Calculated properties

| compound | case | method | remark | result |
|---|---|---|---|---|
| substitutional C impurity at a lattice site 1.8 Å beneath the (100) surface of Rh | C relaxes off the site | BEEF-vdW on rescaled rev-vdW-DF2 geometries | the same calculation in rev-vdW-DF2 missed its lab check on pure metals | energy cost of replacing one rhodium atom by carbon, relative to gaseous CH4 less 2 H2 and to solid rhodium 2.15 eV; segregation energy ΔE_seg referenced to a like site 3.7 Å beneath the surface (negative values favour this site) -1.41 eV |
| Rh_Si in MoSi2(112) (tetragonal phase, Si termination, depth 0.5 Å) | - | r²SCAN+rVV10 on rescaled rev-vdW-DF2 geometries | the same calculation in rev-vdW-DF2 missed its lab check on pure metals; metastable, as a structure with a displaced host atom lies lower | E_sub (Rh replacing Si, solid Rh and Si as references) 0.17 eV; segregation energy ΔE_seg referenced to a like site 4.4 Å beneath the surface (negative values favour this site) -2.43 eV |
| B-doped Ir(111) (one substitutional B in the topmost layer) | B relaxes off the site | RPBE on rescaled rev-vdW-DF2 geometries | the same calculation in rev-vdW-DF2 missed its lab check on pure metals | E_form(B_Ir) with respect to BH3(g) − 3/2 H2(g) and solid Ir 0.16 eV; segregation energy ΔE_seg referenced to a like site 4.4 Å beneath the surface (negative values favour this site) -0.57 eV |
| one nickel atom incorporated on the aluminum sublattice of IrAl at 2.2 Å below the Al/Ir-terminated (110) face | - | rev-vdW-DF2 | this method missed its lab check on pure metals | E_f(Ni_Al) referenced to solid Al and FM bulk Ni 2.26 eV; segregation energy ΔE_seg referenced to a like site 4.4 Å beneath the surface (negative values favour this site) -0.05 eV |
| As in place of one Ru atom 4.3 Å below the Al-terminated RuAl(100) surface | - | RPBE on rescaled rev-vdW-DF2 geometries | the same calculation in rev-vdW-DF2 missed its lab check on pure metals | E_form(As_Ru) with respect to AsH3(g) − 3/2 H2(g) and solid Ru 0.87 eV |
| O-doped Ru(10-11) (one substitutional O in the topmost layer) | O relaxes off the site | RPBE on rescaled rev-vdW-DF2 geometries | the same calculation in rev-vdW-DF2 missed its lab check on pure metals | ΔE for host + H2O(g) → host with O replacing one Ru + H2(g) + Ru(s) 0.82 eV; segregation energy ΔE_seg referenced to a like site 4.4 Å beneath the surface (negative values favour this site) -3.25 eV |
| one nitrogen atom incorporated on the nickel sublattice of NiSi at 5.0 Å below the Ni/Si-terminated (010) face | axes b < a < c, N relaxes off the site | rev-vdW-DF2 | this method missed its lab check on pure metals | N-for-Ni substitutional energy with μ(N) = E(NH3, gas) − (3/2)E(H2, gas) and μ(Ni) = E(FM bulk Ni) per atom 2.70 eV |
| Cu substituting for one Sc atom at a depth of 4.9 Å in Al/Sc-terminated Al3Sc(111) | - | RPBE on rescaled rev-vdW-DF2 geometries | the same calculation in rev-vdW-DF2 missed its lab check on pure metals | E_sub (Cu replacing Sc, solid Cu and Sc as references) 2.35 eV |